DFT results

We ran rev-vdW-DF2//r²SCAN+rVV10 on the ligand transfer F* + SiHCl3 → Cl* + SiHFCl2, which hands Cl to a top La atom (originally bonded to 9 F) on (0001)-oriented LaF3 surface (cell area 1.33 nm²) (remark: not checked against measurements; other bonds change too) and found that its reaction energy from the deepest bound state found to the separated products is 0.56 eV.